Q: What does DFT-PBEsol give for MgZn₂O₃ (P3m1) (biaxial ε_∥ = -1%, (0001) plane)?
A: The volume is 11.7 Å³/atom.

Q: What does DFT-PBE give for TiSi₃O₈ (P3)?
A: The volume is 18.0 Å³/atom.